An Ag(Ti) center in tetragonal Al3Ti in I4/mmm was studied in r²SCAN, where its Ag Bader charge equals -1.08 e, its μ(Ag) equals 0.0 μ_B, its V_rel equals 2.8 Å³ and its closest Ag-Al contact equals 2.71 angstrom. cubic TiN in Fm-3m (pulled along [111] under a steady isostatic pressure of 4 GPa, otherwise free to deform, stress and strain zeroed after pressurization) was studied in r²SCAN, where its lateral strain normal to both the tensile axis and [1-10] at 15% elongation equals -2.8 %. Within optB88-vdW//rev-vdW-DF2, nickel (111) substrate carrying an adsorbed layer of atomic hydrogen (0.85 nm² surface supercell) (remark: not checked against measurements) is found to have a mean reaction energy per adsorbate for forming the adlayer from H2(g), at 1.2 nm⁻² of -0.49 eV, a mean reaction energy per adsorbate for forming the adlayer from H2(g), at 4.7 nm⁻² of -0.51 eV, a mean reaction energy per adsorbate for forming the adlayer from H2(g), at 7.1 nm⁻² of -0.51 eV, a mean reaction energy per adsorbate for forming the adlayer from H2(g), at 9.4 nm⁻² of -0.51 eV, a mean reaction energy per adsorbate for forming the adlayer from H2(g), at 11.8 nm⁻² of -0.50 eV and a mean reaction energy per adsorbate for forming the adlayer from H2(g), at 14.2 nm⁻² of -0.49 eV. Within DD-r2SCAN, interstitial H in cubic Y2O3 in Ia-3 (in its lowest form at each charge) (remark: not checked against measurements) is found to have a trap level Et − Ev (-1/+1) of 4.16 eV, a linear pressure coefficient of ε(+1/-1) − E_VBM of 3 meV/GPa and a d(EC − ET)/dp, +1/-1 level of 26 meV/GPa. the surface reaction HCN* → CN* + H* on the Al-terminated γ-TiAl(110) surface was studied in rev-vdW-DF2 (remark: not checked against measurements), where its ΔE of reaction with adsorbates at infinite separation equals 0.10 eV. Within HSE06, a Zn(i) center in monoclinic As2Se3 in P21/c (remark: a lower state may be missing; this method missed its lab check) is found to have a trap level Et − Ev (0/+2) of 1.26 eV and a trap depth Ec − Et (0/+2) of 0.80 eV. Within r2SCAN+rVV10//rev-vdW-DF2, SiCl-covered Si-terminated Mo5Si3(110) (1.01 nm² surface supercell) (remark: not checked against measurements) is found to have a ΔEf per adsorbate at θ = 1.0 nm⁻² (ref. SiH4(g), HCl(g), H2(g)) of -1.48 eV, a ΔEf per adsorbate at θ = 2.0 nm⁻² (ref. SiH4(g), HCl(g), H2(g)) of -1.48 eV, a ΔEf per adsorbate at θ = 3.0 nm⁻² (ref. SiH4(g), HCl(g), H2(g)) of -1.48 eV, a ΔEf per adsorbate at θ = 4.0 nm⁻² (ref. SiH4(g), HCl(g), H2(g)) of -1.41 eV, a ΔEf per adsorbate at θ = 6.0 nm⁻² (ref. SiH4(g), HCl(g), H2(g)) of -1.42 eV and a ΔEf per adsorbate at θ = 7.0 nm⁻² (ref. SiH4(g), HCl(g), H2(g)) of -1.34 eV. Within one-shot HSE06 on r2SCAN+rVV10 orbitals and geometries, a free-standing (11-20) film of 10 cation layers cut from wurtzite (P63mc) GaN (at -2% biaxial strain, bare) (remark: not checked against measurements; the k-mesh can miss a band edge) is found to have an electron affinity from the bulk CBM, averaged over both surfaces of 3.21 eV. A Zn atom (bonded to 4 O; 2.82 Å from the defect) at interstitial H (charge -1; as H on metal; nearest metals In at 2.0 Å, In at 2.0 Å, Zn at 2.4 Å, Zn at 2.8 Å and In at 3.6 Å) in amorphous In-Ga-Zn-O (In:Ga:Zn = 5:1:3) was studied in r²SCAN (remark: such values missed their lab check; a learned potential made the glass; usually not the lowest form at this charge), where its electric quadrupole interaction constant C_Q(⁶⁷Zn) equals 20.4 MHz and its quadrupolar asymmetry parameter ηQ equals 0.52. Within r2SCAN+rVV10, a top Hf atom (originally bonded to 4 O and 3 Cl) carrying 4 H (the surface has 4 Cl fewer) on chlorinated monoclinic HfO2(-111), with 9.2 Cl per nm² (1.31 nm² cell) (remark: includes the strain of a crowded layer) is found to have a Bader charge q of the hafnium atom of 2.46 e, a Q_Bader(ligands, total) of -2.40 e, a Hf atom outward displacement of -0.13 angstrom, a length of the shortest bond between Hf and a surface atom of 1.97 angstrom and a remaining back-bond count of the Hf atom to the surface of 3. Within r²SCAN, a Ga atom (neighbours O at 1.82, 1.88 and 1.90 Å; nearest metal Zn at 2.90 Å; 1.72 Å from the defect) with the most spin in its sphere at an O vacancy (charge +1; the missing O was bonded to 2 Ga and 1 Zn; nearest metals Ga at 1.7 Å, Ga at 1.7 Å, Zn at 2.0 Å, Zn at 3.1 Å and Zn at 3.5 Å) in amorphous In-Ga-Zn-O (In:Ga:Zn = 1:3:6) (remark: a learned potential made the glass; this form is never the stable one in HSE06) is found to have a s-orbital spin population in the atom's PAW sphere of 0.135 electrons, a p-orbital spin population in the atom's PAW sphere of 0.124 electrons and a nd↑ − nd↓ in the atom's PAW sphere of 0.003 electrons. an isolated system of two neutral gold atoms (lowest electronic state found, relative to the separated-atom limit) was studied in scalar-relativistic MP2 (remark: not checked against measurements), where its energy relative to the separated atoms at R = 2.4 Å equals -2.460 eV. CHCHCHCC* on the Si-terminated hexagonal MoSi2(10-11) surface was studied in r2SCAN+rVV10//rev-vdW-DF2 (remark: the same calculation in rev-vdW-DF2 missed its lab check), where its E_f (vs. CH4(g), H2(g)) equals 6.19 eV. Within r2SCAN+rVV10, ZnO (wurtzite) ((0001) thin film, in-plane biaxial strain +3%, homogeneous ferroelectric switching along the path through the planar h-BN-like configuration) is found to have a volume per cation site (TS) of 22.05 Å³, a c/a ratio at the transition state of 1.389 and a calculated energy gap (at the transition state) of 1.47 eV. the gas-phase reaction AlH(CH3)F → Al(CH2)F + H2 was studied in ωB97M(2)//PBE0-D3(BJ) (remark: not checked against measurements; the program warned about an electronic state), where its enthalpy change for the reaction at 298 K equals 309.9 kJ mol⁻¹. Within ωB97M-V//ωB97X-D3(BJ), gaseous Te(NMe2)(OH) (name: (dimethylamido)(hydroxo)tellurium) is found to have a Te(5p) character of the attached electron's orbital at the anion's equilibrium geometry of 61 %, a N(2p) character of the attached electron's orbital at the anion's equilibrium geometry of 18 %, an O(2p) character of the attached electron's orbital at the anion's equilibrium geometry of 12 % and a r.m.s. radius of the attached electron's orbital in the geometry-optimised anion of 2.0 angstrom.